Simulation summary

tetragonal nickel aluminum oxide (Ni₂AlO₄) (space group I4₁/amd) | r2SCAN | density of electronic states g(E) within roughly 0.4 eV on either side of the Fermi level 0.430 states/eV per atom | electron spin polarization in an energy window around EF 91.23 % | maximum local spin moment 1.363 μB